When diffusion of the pair of substitutional Al and a vacancy on Si sites along the (011) twin boundary in C54 TiSi2 (with a the shortest axis and c the longest) is calculated with r2SCAN (remark: not checked against measurements), the segregation energy of the defect from the TiSi2 lattice interior (negative = trapped at the boundary) is -0.44 eV.